DFT results

With HSE06, we obtain for rhombohedral Sn2SeCl2 (R-3m, #166) a calculated least direct gap of 1.48 eV, a calculated band gap with spin-orbit coupling of 1.42 eV and a calculated least direct gap with spin-orbit coupling of 1.42 eV.
With r2SCAN+U, we obtain for tetragonal Mg4CuO5 (I4/mmm, #139) a nearest neighbours (Mg–O) of 2.01 Å and a nearest neighbours (Cu–O) of 2.04 Å.
Calculations on tetragonal AlAu2LaGe (P4/nmm, #129) with r2SCAN yield a mean interband ε2 from 800 to 2500 nm of 26.
Calculations on orthorhombic Cu6YLa5 (Immm, #71) with r2SCAN yield a mean Bader basin volume (La) of 24.1 Å³, a mean Bader basin volume (Y) of 17.0 Å³ and a mean Bader basin volume (Cu) of 24.4 Å³.
With r2SCAN, we obtain for tetragonal Ru2NbSc (P4/mmm, #123) a resistivity times mean free path along worst axis of 17.3 ×10⁻¹⁶ Ω m².
With r2SCAN+rVV10, we obtain for orthorhombic TlKCs2As2 (Ibam, #72) an energy above hull of 0.0 meV/atom, a cohesive energy of 2.35 eV/atom, a density of 4.98 g/cm³ and a formation energy with spin-orbit coupling of -0.525 eV/atom.
With HSE06, we obtain for triclinic C24H18CuN2O8 (P-1, #2) a calculated least direct gap of 2.37 eV.
With r2SCAN, we obtain for monoclinic In5Au6Ca (C2/m, #12) an energy of formation of -0.3 eV/atom.